Computed values

beta-Si3N4 (space group P63/m), Hg on Si's site, charge 0, spin 1, about Cs symmetry, nucleus: N with 2 Si at 1.71 Å and 1 Hg at 2.16 Å, 3.15 Å from the atom with the most spin by hybrid DFT (HSE06) → ¹⁴N HFC principal value Aii (lowest in magnitude) -4.97 MHz, ¹⁴N A-tensor eigenvalue of intermediate magnitude -5.29 MHz, largest-magnitude principal value of the ¹⁴N hyperfine tensor 37.3 MHz, core-polarization contribution to the ¹⁴N isotropic hyperfine coupling constant -14.1 MHz
SiC (space group P6₃mc, #186), Ga substituting for Si at the Si core of an intrinsic (vacancy-type) Frank partial, 4H polytype, Burgers vector 1/4[0001], line along ⟨11-20⟩, fault plane (0001), lowest core structure found, one defect per 12.3 Å of line by DFT (r2SCAN) (remark: not checked against measurements) → ε(+1/0) − E_VBM,bulk at the core 0.94 eV, ε(0/-1) − E_VBM,bulk at the core 1.58 eV, 0/-1 charge-state transition energy in the bulk crystal, away from the dislocation, referenced to the bulk valence band edge 0.13 eV
rutile GeO₂, N(O), net spin 0 μB at charge +3 and 1 μB at charge +2 by DFT (r2SCAN) (remark: it has rearranged away from the named sites; one charge is never the lowest (negative U); the same atoms are lower as another defect; one charge would lose its carrier to a band; from an extrapolated curve; such values missed their lab check) → structural relaxation energy of the q = +3 state from the atomic positions of the q = +2 state 1.40 eV, structural relaxation energy of the q = +2 state from the atomic positions of the q = +3 state 4.57 eV
monoclinic HfO2 (space group P21/c), Sn on Hf's site next to interstitial Li, charge 0, spin 1/2, about C1 symmetry, nucleus: Li with 5 O at 1.84 to 2.22 Å, 1 Sn at 2.40 Å and 2 Hf at 2.66 to 2.82 Å, part of the defect, 2.4 Å from the atom with the most spin by hybrid DFT (HSE06) (remark: this charge is never the stable one) → ⁷Li A-tensor eigenvalue with the smallest absolute value 4.96 MHz, intermediate-magnitude principal component of the ⁷Li HFC tensor 5.30 MHz, ⁷Li A-tensor eigenvalue with the largest absolute value 10.7 MHz
a-SiO₂ functionalized with OH at 4.1 groups/nm², Cl atom (in ClSb; bonded to Sb) of the adsorbed product of the step O-H* + O-SbCl2* → (O)2SbCl* + HCl (earlier: SbCl3 binds at O-H and loses Cl as HCl), coverage 0.69 per nm² by r2SCAN ΔSCF on r2SCAN+rVV10 geometries (remark: its lab check passed, but had no case like this; one small patch, and a learned potential made the glass; the surface is metastable, as it has a lower form; the product may have lower forms; less sure, as electrons probably drifted into a level that the hole pulls down) → Cl 2p3/2 core-level binding energy (CLBE, from the surface's pre-adsorption vacuum level, aligned to one measured peak) 204.97 eV
amorphous In-Ga-Zn-O (In:Ga:Zn = 1:1:2), Ga atom (bonded to 4 O; 3.58 Å from the defect) at interstitial H (charge -1; as H on metal; nearest metals Ga at 1.7 Å, Zn at 2.2 Å, In at 2.2 Å, Zn at 2.8 Å and In at 3.1 Å) by HSE06 on r2SCAN geometries (remark: such values missed their lab check; a learned potential made the glass; usually not the lowest form at this charge) → C_Q (e²qQ/h) of ⁷¹Ga 17.3 MHz
clean Si(001)-(2×1) under −3.0% biaxial strain, reaction In (second layer) + Si (top layer) → In (top layer) + Si (second layer) (direct exchange between the top two layers; the two bonded atoms swap places directly, with no adatom or vacancy to help), 2.22 nm² cell by transition-state theory on RPBE//r2SCAN+rVV10 (remark: not checked against measurements; the surface rearranged as it relaxed; this method's largest rise lies between other states) → common logarithm of the rate constant in s⁻¹ for going from an intermediate over the barrier at 400 °C 10.7, common logarithm of the rate constant in s⁻¹ for going from an intermediate over the barrier at 600 °C 11.3, common logarithm of the rate constant in s⁻¹ for going from an intermediate over the barrier at 800 °C 11.7, common logarithm of the rate constant in s⁻¹ for going from an intermediate over the barrier at 1000 °C 12.0
extra O atom at an interstitial site near the amorphous Al₂O₃/amorphous InGaZn₄O₇ interface, 0.7 Å into the amorphous Al2O3 from interface 1, bonded to 1 Al + 3 Zn at charge +1, bonded to 1 Al + 1 Ga + 1 Zn at charge -2 by HISS (remark: one site in one model; a metastable level in HSE06; the defect moves or rebonds away from this site; not converged with the cell's size; the same calculation in HSE06 missed its lab check) → thermodynamic transition level ε(0/-1) relative to the valence band maximum of amorphous InGaZn₄O₇ 2.13 eV
clean Rh(111), Cl atom (bonded to 3 Rh of the surface; one of 2 alike) of the adsorbed product of the step WCl4* → WCl3* + Cl* (earlier: WCl5 dissociates at its bond to Cl), coverage 1.01 per nm² by r2SCAN+rVV10 (remark: the product may have lower forms) → distance from Cl to the nearest surface Rh atom 2.42 Å, longest Cl–Rh bond length to the surface 2.45 Å, height above the topmost non-hydrogen atom of the adsorbate-free surface 1.9 Å
diffusion of the interstitial C along the coincidence interface of Al-terminated θ-CuAl2(001) with Ta-terminated WC-type TaN(0001), matched at 3:15 surface cells, rotated by 15°, TaN strained by 0.1% and -3.7% by DFT (r2SCAN) (remark: this method missed its lab check; an idealized interface; some host atoms leave their sites in the lowest form) → migration energy along [010] 1.35 eV, migration energy along [-100] 1.35 eV, lowest-direction migration energy relative to bulk 0.50 eV, migration barrier in the easiest direction minus the bulk's, plus the segregation energy -0.01 eV
adsorbed SiClI₂ on Ni–Si-terminated NiSi(010) (lattice constants ordered b < a < c) by rev-vdW-DF2 → d_min(Si_ads-Si_surf) 2.34 Å, d(I_ads–Ni_surf), shortest 2.70 Å, Cl–Si bond length in the adsorbate 2.07 Å, longest silicon-iodine bond length in the adsorbate 2.56 Å
Se substituted for the threefold-coordinated N of a dangling bond backed by three Ga, near the interface of SiO₂ with the polar faces of GaN, 1.0 Å into the GaN from interface 2, the N face, (000-1), of GaN against SiO2 by hybrid DFT (HSE06) (remark: one site in one model; shallow levels aren't counted; includes a wider rearrangement of the stack; its depth differs with its charge) → most stable defect charge state with the Fermi energy at the valence-band maximum of GaN 2 e, favored charge state under n-type-limit conditions, EF = EC of GaN 0.00 e
Pca2_1 Hf₀.₅Zr₀.₅O₂ (001) slab in vacuum (6 cation layers), polar axis c, Hf and Zr in alternate planes, 1×2 cell, with 2 × (OH⁻ added on the positive face and H⁺ added on the negative face), doped with 1 Mg for Hf and 1 O vacancy per 53 Å² cell, dopants in the outermost cation layer at the polarization's negative face by r2SCAN+rVV10 (remark: not checked against measurements; includes a lasting rearrangement of the host; sensitive to the arrangement of H; the k-mesh can miss a band edge) → ionization potential of the positively poled surface 6.65 eV, VBM depth below the vacuum level of the negative polar face 5.65 eV, electron affinity of the positive polar surface 2.64 eV, depth of the conduction band minimum below the vacuum level of the negative polar face 1.64 eV, computed VBM–CBM gap (counting any surface states) 4.01 eV
F-covered Ir(100) at a coverage of 6.8 F atoms/nm², starting from the clean surface, 1.18 nm² cell by r2SCAN+rVV10 → average Bader charge, before surface modification, on surface Ir atoms that receive 1 added F -0.06 e, Q_Bader (mean, after modification) of surface Ir bonded to 1 added F 0.24 e, dbb(Ir–Ir), mean over intact back bonds, before modification, surface Ir bonded to 1 added F 2.673 Å, dbb(Ir–Ir), mean over intact back bonds, after modification, surface Ir bonded to 1 added F 2.686 Å
clean monoclinic ZrO₂(001), ordered monolayer of the amine C6H7N (R-NH2 → RNH2*, R = phenyl), 3.73 molecules per nm², 1 per cell by BEEF-vdW on rev-vdW-DF2 geometries (remark: this kind of calculation missed its lab check; such changes were mostly too negative; the surface may rebuild to a lower form) → work function change upon coating (vacuum level shift, no band bending) -1.66 eV
Al₇BN₈ (space group Cm, #8), Mn(Al), an ordered alloy, on the 4b site with 4 N neighbours at a mean 1.90 Å by DFT (r2SCAN) → unpaired-spin count for q = +3 1, unpaired-spin count for q = +2 2, unpaired-spin count for q = +1 3, unpaired-spin count for q = 0 4, unpaired-spin count for q = -1 5, unpaired-spin count for q = -2 4
gaseous Cd(tmeda)(C8H4F3O2S)2 (C8H4F3O2S has SMILES O=C(C=C([O-])C(F)(F)F)c1cccs1), from the crystal with space group P21/c, 4 formula units per primitive cell by rev-vdW-DF2 → dipole moment 8.00 D, mean Cd-O bond length 2.278 Å, mean Cd-N bond length 2.440 Å
Ti₃AlC–monoclinic HfO₂–Ti₃AlC junction with all three layers (001)-oriented, O atom (bonded to 2 Hf at 1.97 to 2.04 Å and 1 La at 2.41 Å; bonded to the added La; 2.7 Å into the monoclinic HfO2(001) from the electrode's outer plane) at La on Ti's site (0.5 Å outside the electrode's outer plane) in a stack by LAK ΔSCF on r2SCAN geometries (remark: atoms' shifts narrowly missed their lab check; one small model of the interface; atoms move off their sites; the stack's own moments are left out; the oxide's binding energies are probably too high) → O 1s BE (vs. EF, calibrated to one measured line) 530.71 eV
single Bi atom adsorbed at an A-type, square-microfaceted step of Co(0001) by RPBE (remark: the same calculation in r2SCAN+rVV10 missed its lab check on barriers) → Ed on the upper terrace (hop mechanism) 0.055 eV, activation energy for adatom hopping along the foot of the step 0.257 eV, step-descent barrier by hopping, from the upper step edge 0.523 eV, Ehrlich–Schwoebel barrier for hopping (step-descent saddle energy minus terrace saddle energy) 0.460 eV, interlayer diffusion barrier by the exchange (push-out) mechanism, from the upper step edge 0.493 eV, excess energy of the exchange-descent transition state over the terrace-diffusion transition state 0.430 eV
C₂H₄ on mono-Cl-terminated Ge(100)-(2×1), both dimer atoms carrying one Cl each, coverage 0.78 per nm², intact by r2SCAN+rVV10 (remark: not checked against measurements; at best metastable, as a reacted form is lower in r2SCAN+rVV10) → adsorption energy E_ads (negative = exothermic) -0.17 eV
amorphous In-Ga-Zn-O (In:Ga:Zn = 1:3:6), H atom (neighbours Zn at 1.59 Å (which has 3 O), Zn at 1.73 Å (4 O), Ga at 2.13 Å (3 O); nearest O at 2.43 and 2.59 Å) at an O vacancy with one H 2.3 Å away (charge 0; as H on metal; the missing O was bonded to 1 Ga and 2 Zn; the metals nearest to the vacant site are Ga at 1.7 Å, Zn at 1.8 Å, Zn at 2.2 Å, Zn at 2.6 Å and Ga at 3.2 Å) by DFT (r2SCAN) (remark: a learned potential made the glass; this form is never the stable one in HSE06) → local s spin magnetization inside the PAW sphere 0.054 electrons
normal spinel MgAl₂O₄, Ni(Al) by DD-RSH-CAM (remark: this method missed its lab check on levels) → luminescence band width at 300 K for capture of an electron by the defect with charge 0 0.79 eV
single free-standing layer of hexagonal BN, one impact of a neutral 35 eV Ar atom, incident along the normal, aimed at a point 0.1 Å from the highest B atom, on a line that passes 0.10 Å from B at the top and 1.38 Å from N at the top, slab at 0 K, depths below the host's highest atom, negative above it by r2SCAN molecular dynamics (remark: one trajectory, not a mean) → distance between the projectile and the closest atom at time 65.9 fs 2.74 Å, distance between the projectile and the closest atom at time 107.3 fs 2.61 Å, distance between the projectile and the closest atom at time 134.6 fs 3.38 Å
amorphous ternary oxide containing indium and gallium in a mole ratio of 1 to 5, O atom (bonded to 1 In and 2 Ga; to 3 Ga without the defect; 3.51 Å from the defect) at interstitial H (charge -1; as H on metal; nearest metals Ga at 1.5 Å, Ga at 2.7 Å, Ga at 2.9 Å, In at 3.2 Å and Ga at 3.3 Å) by HSE06 on r2SCAN geometries (remark: such values missed their lab check; a learned potential made the glass; usually not the lowest form at this charge; includes a lasting rearrangement of the glass) → C_Q(¹⁷O) 6.37 MHz
Si, Ga(Si)–Niᵢ complex, charge 0, spin 1/2, about Cs symmetry, nucleus: Ga with 4 Si at 2.36 to 2.55 Å and 1 Ni at 2.37 Å, part of the defect, 2.37 Å from the atom with the most spin by DD-PBE0 on HSE06 geometries (remark: the isotropic part lacks core polarization) → A_iso(⁶⁹Ga) -4.67 MHz, b(⁶⁹Ga) (axial hf term, A∥ = a + 2b) 33.1 MHz
reaction Ir(hfac)(CO)₂ + HI → IrI(CO)₂ + Hhfac in the gas phase, Hhfac: hexafluoroacetylacetone (enol), hfac: hexafluoroacetylacetonate by PBE0-D3(BJ)//ωB97X-D3(BJ) (remark: the same calculation in ωB97M-V missed its lab check on activation energies; a far lower saddle may exist) → TS enthalpy at 298 K relative to separated reactants (singlet pathway, step 1 of 2) 17.3 kJ/mol
α-Al₂O₃, Mg(Al)–Zn(Al) complex, charge -1, spin 1/2, about C1 symmetry, nucleus: O with 2 Al at 1.86 to 1.97 Å, 1 Mg at 1.98 Å and 1 Zn at 2.08 Å, with the most spin by hybrid DFT (HSE06) (remark: HSE06, which gave the structure, may spread the hole too far) → PAW-sphere p spin population of the atom 0.459 electrons
amorphous ternary oxide containing gallium and zinc in a mole ratio of 5 to 1, O atom (of a hydroxyl; neighbours Ga at 2.02 Å (which has 5 O), Ga at 2.04 Å (5 O); H at 0.967 Å; 0.97 Å from the defect) at interstitial H (charge -1; as a hydroxyl; nearest metals Ga at 2.4 Å, Ga at 2.5 Å, Ga at 2.9 Å, Ga at 3.0 Å and Ga at 3.2 Å) by DFT (r2SCAN) (remark: not checked against measurements; a learned potential made the glass; metals trap two of the electrons; includes a lasting rearrangement of the glass; without the cell's charged background, about 0.2 eV higher per unit of positive charge; with the core hole its sign may differ) → initial-state ΔBE(O 1s) vs. the O mean in the defect-free film -0.19 eV, initial-state O 1s core-level binding energy shift relative to the same atom in the defect-free structure -0.80 eV
YF₃(010) facet, ligand transfer F* + Si(CH3)4 → CH3* + SiF(CH3)3, which hands CH3 to a top Y atom (originally bonded to 8 F), 1.66 nm² cell by RPBE//r2SCAN+rVV10 (remark: not checked against measurements) → adsorption energy E_ads prior to reaction, with negative values for exothermic adsorption 0.46 eV, net reaction energy including product desorption, relative to the separated reactants 1.38 eV, final-state energy before desorption, relative to the separated reactants 1.70 eV, energy to desorb the gaseous product -0.31 eV
CH2CCHC(CH2)O adsorbed on Al-terminated NiAl(100) by optB88-vdW//rev-vdW-DF2 (remark: the same calculation in rev-vdW-DF2 missed its lab check) → formation energy taking CH₄(g), H₂O(g) and H₂(g) as reference states 2.87 eV
amorphous ternary oxide containing indium and gallium in a mole ratio of 1 to 2, O atom (bonded to 1 In and 2 Ga; 2.59 Å from the defect) at an O vacancy with one H 3.6 Å away (charge -1; as H on metal; the missing O was bonded to 1 In and 2 Ga; the metals nearest to the vacant site are In at 1.5 Å, Ga at 1.7 Å, In at 2.5 Å, Ga at 3.0 Å and Ga at 3.3 Å) by DFT (r2SCAN) (remark: not checked against measurements; a learned potential made the glass; metals trap two of the electrons, and in HSE06 such forms are almost never as stable as charge +1; without the cell's charged background, about 0.2 eV higher per unit of positive charge; with the core hole its sign may differ) → initial-state ΔBE(O 1s) vs. the O mean in the defect-free film -0.53 eV, initial-state O 1s core-level binding energy shift relative to the same atom in the defect-free structure -0.04 eV
Pca2₁ HfO₂ with Al on 6.25% and W on 3.12% of the cation sites, stress-free, one quasi-random Hf29Al2WO64 cell, uniform polarization reversal through the tetragonal structure by DFT (r2SCAN) (remark: not checked against measurements; the tetragonal structure is distorted) → polarisation switching barrier 39.7 meV per formula unit, relative energy of the reversed state (initial state = 0, dopants not redistributed) 9.9 meV per formula unit, Ps along c (ΔP/2) 45.5 μC cm⁻²